Simulation summary

r²SCAN gives LaAlSe2 (#6) an average frequency weighted by the La partial VDOS of 114 cm⁻¹, an average frequency weighted by the Al partial VDOS of 238 cm⁻¹ and an average frequency weighted by the Se partial VDOS of 134 cm⁻¹.